## Al
r2SCAN+D3(BJ) results
DOS within ~0.2 eV of E_F: 0.341 states/eV per atom
Fermi velocity averaged over the Fermi surface: 15.43 10⁵ m/s
Voigt–Reuss–Hill shear modulus: 49.58 GPa
E_VRH: 127.2 GPa
second-order elastic constant C11: 154.2 GPa
second-order elastic constant C12: 69.16 GPa
measured: shear modulus 26 GPa (fcc), Young's modulus 70 GPa (thin rod), C11 107.3 GPa (fcc, single crystal), C12 61.3 GPa (fcc)

## HgCd7S6Te2 in P3m1, -1% biaxial strain in the (0001) plane
MACE-MPA-0+D3(BJ) (machine-learned potential) results
E(ε) − E(0): 1.257 meV atom⁻¹
mean in-plane stress σ_∥ (positive = tensile): -0.732 GPa

## HfSn3S3Se5 in Pm, -2.25% biaxial strain in the (001) plane
LDA results
theoretical band gap: 0.0 eV

## PdAuSn2 in P-3m1, +1.5% uniaxial strain along [0001], other dimensions held
WC results
theoretical band gap: 0.0 eV

## Al2PSb in R3m, -0.5% biaxial strain in the (0001) plane
GGA-PBE results
remark: without LO-TO splitting
highest-frequency Γ mode without LO–TO splitting: 406 cm-1

## Ba2SrTi3O9 in P-3m1
r²SCAN results
cell volume per atom: 12 Å^3/atom

## CdGaAlSe4 in I-4
r²SCAN results
directionally averaged hole effective mass (harmonic mean): 0.970 m₀

## MgHg5S6 in Cm
r²SCAN results
cell volume per atom: 25 Å^3/atom